[PBEsol on r2SCAN geometries] Ni₂Si (Pnma), ruthenium substituting for nickel, most stable of the symmetry-inequivalent sites, chemical-potential limits from the pure elements or the onset of spontaneous vacancies, other compounds neglected (remark: not checked against measurements): Ru impurity formation energy in the Ni-rich limit, referenced to bulk Ru = 0.22 eV, Ru impurity formation energy in the Si-rich limit, referenced to bulk Ru = -0.72 eV
[PBEsol] rutile SnO₂ (P4₂/mnm), palladium interstitial, most stable configuration on the diffusion path (remark: not checked against measurements): algebraically smallest eigenvalue of Pij, the elastic dipole tensor, in the +2 charge state with EF at the valence-band edge (positive if the crystal expands) = 7.2 eV, elastic dipole tensor, middle principal component, q = +2, EF at VBM, positive if the defect expands the lattice = 15.3 eV, largest principal elastic dipole component, q = +2, Fermi level referenced to and set at the VBM (positive sign for lattice dilation) = 21.2 eV
[HSE06 on r2SCAN+rVV10 geometries] layered hexagonal (held flat) GaN with Zn on 16.7% of the cation sites and Zr on 16.7% of the cation sites, clamped to the wurtzite phase's (0001) plane at -2% biaxial strain, one quasi-random Ga32Zn8Zr8N48 cell (remark: not checked against measurements): ΔE vs. wurtzite film = 458.3 meV per formula unit
[transition-state theory on RPBE//r2SCAN+rVV10] hydroxylated h-La₂O₃(0001) with 10.0 OH/nm², reaction O-ZrCl3* + H2O → O-ZrCl2(OH)* + HCl (co-reactant's ligand exchange; following O-H* + ZrCl4 → O-ZrCl3* + HCl; the grafted Zr is bonded to one O and two OH of the surface), A = 1.20 nm² per surface cell (remark: r2SCAN+rVV10 missed its lab check on barriers; the barrier may be largely the molecule's release from another site): log rate (base 10, s⁻¹ per free site) with the gas at 1 Torr as the initial state, at 200 °C = -2.6, log rate (base 10, s⁻¹ per free site) with the gas at 1 Torr as the initial state, at 300 °C = -1.6, log rate (base 10, s⁻¹ per free site) with the gas at 1 Torr as the initial state, at 400 °C = -0.8, log k (base 10, s⁻¹) referenced to the adsorbed state, T = 100 °C = 2.1, log k (base 10, s⁻¹) referenced to the adsorbed state, T = 200 °C = 4.7, log k (base 10, s⁻¹) referenced to the adsorbed state, T = 300 °C = 6.3
[TASK] vacant O site near the boundary between non-crystalline ZrO₂ and non-crystalline Al₂O₃, at a depth of 0.6 Å in amorphous ZrO₂ from interface 1, 3-fold coordinated by Zr (remark: one site in one model; not converged with the cell's size; a lower structure may be missing; the same calculation in HSE06 missed its lab check): spacing of the (q/q−1) and (q+1/q) charge transition levels, U_eff = ε(q/q−1) − ε(q+1/q), at q = +1 = -0.14 eV
[rev-vdW-DF2] bare Pt(111), ordered monolayer of the thiol C12H23F3S (R-SH → RS* + ½ H2, R = 12,12,12-trifluorododecyl), 5 molecules per nm², 1 per cell (remark: this kind of calculation missed its lab check; such tilts were far too large): chain tilt with respect to the substrate normal = 30 deg
[r²SCAN] amorphous Ga-Zn oxide (Ga:Zn = 1:2), O atom (bonded to 2 Ga and 2 Zn; 3.83 Å from the defect) at an O vacancy (charge +2; the missing O was bonded to 1 Ga and 2 Zn; nearest metals Zn at 1.7 Å, Ga at 2.6 Å, Zn at 3.1 Å, Zn at 3.2 Å and Ga at 3.3 Å) (remark: such values missed their lab check; a learned potential made the glass): NQCC C_Q for ¹⁷O = -3.94 MHz, asymmetry ηQ of the quadrupole coupling tensor = 0.84
[r2SCAN on HSE06 geometries] AlN, hydrogen interstitial paired with zinc substituting for aluminum, charge -1, spin 1/2, about Cs symmetry, nucleus: Zn with 4 N at 2.01 to 2.04 Å, part of the defect, 2.37 Å from the atom with the most spin (remark: this charge is never the stable one; the isotropic part lacks core polarization): a_iso(⁶⁷Zn) = 3.76 MHz, ⁶⁷Zn anisotropic hyperfine constant b (A∥ = a + 2b) = 0.29 MHz
[RPBE] lone Mn adatom at a square-microfaceted A step on Ag(111) (remark: the same calculation in r2SCAN+rVV10 missed its lab check on barriers; the adatom is metastable, as it's lower once it enters or rearranges the surface): hopping activation energy on the upper side of the step, on the terrace = 0.043 eV, energy barrier for hops parallel to the step, at its lower edge = 0.298 eV, hopping barrier for interlayer transport down the step, measured from the upper-edge site = 0.334 eV, Ehrlich–Schwöbel barrier via hopping (saddle-point energy at the step minus that on the terrace) = 0.312 eV, exchange barrier for interlayer transport down the step, measured from the upper-edge site = 0.116 eV, Ehrlich-Schwoebel (ES) barrier, exchange mechanism, as descent saddle minus terrace saddle = 0.094 eV
[r2SCAN on HSE06 geometries] monoclinic HfO₂, titanium substituting for hafnium paired with fluorine substituting for oxygen, charge -1, spin 1, on the O site with 3 Hf at a mean 2.08 Å, about C1 symmetry, nucleus: O with 3 Hf at 2.10 to 2.19 Å and 1 Ti at 2.23 Å, 2.23 Å from the atom with the most spin (remark: the sign means little, as η is near 1): e²qQ/h for ¹⁷O = 0.49 MHz
[r2SCAN+rVV10] H-passivated Ge(110) slab, one H per top Ge atom, with 2.2 HCl per square nanometre adsorbed on it, surface area of 1.36 nm² per cell (remark: a rebuilt layer, which a real surface needn't reach; from a provisional projection): initial-state average ICOHP of the back bonds to Ge left unbroken, for surface Ge that gains 1 added Cl neighbours = -5.32 eV, mean ICOHP of the intact Ge–Ge back bonds after modification, for surface Ge bonded to 1 added Cl = -5.31 eV
[RPBE on rescaled r2SCAN geometries] CuAl2 (I4/mcm), free-standing 0.75 nm thick (101) film, 12 atomic layers, both faces Al-terminated and cut 0.34 Å above the next Cu layer, with 4.3 F atoms/nm² adsorbed in an ordered layer on the top face, 300 K, current along [1-1-1] (remark: not checked against measurements): conductance per unit width in the ballistic limit (Fermi energy shifted by -0.2 eV) = 5.01 G₀/nm, conductance per unit width in the ballistic limit (Fermi energy shifted by -0.1 eV) = 5.29 G₀/nm, conductance per unit width in the ballistic limit (Fermi energy shifted by +0.1 eV) = 4.96 G₀/nm, conductance per unit width in the ballistic limit (Fermi energy shifted by +0.2 eV) = 4.31 G₀/nm
[transition-state theory with Eckart tunneling on PW6B95-D3(BJ)//ωB97X-D3(BJ)] gas-phase reaction CoCp(CO)2 + Si(OH)(OSiH3)3 → Co(OH)(CO)2 + Si(OSiH3)3(cyclo[CHCHCHCHCH]), second reactant: a molecular model of a lone silanol; surface modeled: silica (remark: not checked against measurements; another of the model's groups binds in the highest saddle, which may lie too low; needs a change of spin, so may be far slower; another path, which needs no crossing of spins, may set the rate): log10 of the triplet-channel high-pressure limiting rate coefficient in cm³ molecule⁻¹ s⁻¹ at 100 °C = -39.7, log10 of the triplet-channel high-pressure limiting rate coefficient in cm³ molecule⁻¹ s⁻¹ at 200 °C = -33.5, log10 of the triplet-channel high-pressure limiting rate coefficient in cm³ molecule⁻¹ s⁻¹ at 300 °C = -30.4, log10 of the triplet-channel high-pressure limiting rate coefficient in cm³ molecule⁻¹ s⁻¹ at 400 °C = -28.3
[DD-PBE0 + transition-state theory with r2SCAN prefactors] H interstitial in amorphous In-W-O (In:W = 5:1), average of all samples (remark: a learned potential made the glass; the activation energy is too high, to judge by measurements on In-Ga-Zn oxides): common logarithm of the defect's effective diffusion coefficient in cm² s⁻¹, 100 °C, EF = EC, trapping at charge -1 included = -21.7, common logarithm of the defect's effective diffusion coefficient in cm² s⁻¹, 200 °C, EF = EC, trapping at charge -1 included = -17.2, common logarithm of the defect's effective diffusion coefficient in cm² s⁻¹, 300 °C, EF = EC, trapping at charge -1 included = -14.3, common logarithm of the defect's effective diffusion coefficient in cm² s⁻¹, 400 °C, EF = EC, trapping at charge -1 included = -12.3
[optB88-vdW//rev-vdW-DF2] cleavage of chlorine from surface-bound SiCl₂, with SiCl and Cl both staying adsorbed, on Mo₅Si₃(110) terminated by silicon (remark: the same calculation in rev-vdW-DF2 missed its lab check): forward barrier Ea,fwd, referenced to the adsorbed reactant = 0.80 eV, transition-state level on the energy profile, with the gas-phase reactant as zero = -1.75 eV
[r2SCAN+rVV10] a-TiO₂, reaction Ti-O + CH3OH → Ti-OCH3 + H-O of one molecule with one Ti-O bond, one site picked for a low-lying product, d(Ti–O) = 1.93 Å, ∠Ti–O–Ti = 155°, attacked Ti bound to 5 O, leaving O to 2 Ti (remark: a learned potential made the glass; the attacked bond doesn't fully break): calculated zone-center band gap of the transition-state supercell = 2.84 eV, calculated Γ-point band gap of the product supercell = 2.54 eV
[PBEsol] rock-salt BaO with 1 Ca for Ba in 16 formula units, stress-free, space group R3m, pseudocubic axes a ≤ b ≤ c, single domain at 0 K and fixed strain (remark: the same calculation in r2SCAN+rVV10 missed its lab check; the cell is polar, so this may be a frozen ferroelectric's response): minimum principal static relative permittivity = 58.7, intermediate principal static dielectric constant = 65.7, maximum principal static relative permittivity = 65.7
[LDA] rutile TiO2 with 2 Ga for Ti and 1 Mo for Ti in 16 formula units, lowest arrangement found, stress-free, space group Fmm2, the ideal rutile cell's axes a ≤ b (remark: the same calculation in PBEsol on the r2SCAN+rVV10 structure missed its lab check): clamped-ion permittivity ε∞,a = 7.05, clamped-ion permittivity along the b axis = 7.05, high-frequency dielectric constant along c = 8.30
[HSE06] near-interface V_P at the HfO₂/InP(001) interface, In-terminated, 2.0 Å into the InP from interface 2, the lower cation-terminated (001) face of InP against HfO2, at a site bonded to 4 In (remark: one site in one model): net magnetic moment (spin only) in charge state -2 = 1 Bohr magnetons, shortest distance between In atoms on opposite sides of the vacancy, charge state -2 = 3.07 Å, largest local magnetic moment by Hirshfeld analysis, on In, charge state -2 = 0.31 Bohr magnetons
[B3LYP-D4/C-PCM] transition state in the aqueous cleavage of the Hf-N bond of HfF3-NH2 (a cluster model of the oxidised surface of a nitride of Hf) by water, 3 further explicit waters, in pure water, hydrolysis; at this point: Hf-N breaks: d(Hf–N) for the bond to the leaving group = 3.061 Å, imaginary frequency (absolute value) = 151 cm-1
[transition-state theory with Eckart tunneling on PBE0-D3(BJ)//ωB97X-D3(BJ)] reaction of SiH(CH₃)₃ with CH₃SH to form Si(CH₃)₃(SCH₃) and H₂ in the gas phase (remark: the same calculation in ωB97M-V missed its lab check on rates): log10 of the high-pressure-limit rate constant (cm³ molecule⁻¹ s⁻¹) at 100 °C = -37.3, log10 of the high-pressure-limit rate constant (cm³ molecule⁻¹ s⁻¹) at 200 °C = -32.5, log10 of the high-pressure-limit rate constant (cm³ molecule⁻¹ s⁻¹) at 300 °C = -29.3, log10 of the high-pressure-limit rate constant (cm³ molecule⁻¹ s⁻¹) at 400 °C = -27.0
[RPBE] Ni_Ti at the coincidence-site interface between C54 TiSi₂(001) and 3C-SiC(111) terminated by Si, 1 solute atom/0.59 nm², supercell matching 3:7 surface cells, rotation θ = 10.7°, ε(SiC) = 1.6%, 1%, with a < b < c (remark: not checked against measurements; an idealized interface, with no sites tried inside the SiC): energy change on moving the solute from a substitutional site in bulk TiSi₂ to the most stable segregation site = -1.46 eV
[HISS] beta-Si₃N₄ (P6₃/m), carbon substituting for silicon paired with boron substituting for silicon, overall spin moment 1 μB when the defect charge is -2, 0 μB when it is -3 (remark: the pair isn't bound at some charges): offset ΔQ of the potential energy curve minima for charge states -2 and -3 = 3.56 amu^½ Å, maximum atomic displacement between charge states -2 and -3 = 0.77 Å
[PBEsol ΔSCF on r2SCAN+rVV10 geometries] dried a-SiO₂ slab with a free OH coverage of 1.4 nm⁻² and strained Si exposed at the surface, Si atom (bonded to 2 H and 2 N) of intact adsorbed SiH2(NEt2)2, surface concentration Γ = 0.69 nm⁻² (remark: not checked against measurements; one small patch, and a learned potential made the glass; the surface is metastable, as it has a lower form; at best metastable, as a reacted form is lower): shift in Si 2p3/2 binding energy from Si bonded to 2 H and 2 N in gas-phase SiH2(NEt2)2 = 1.30 eV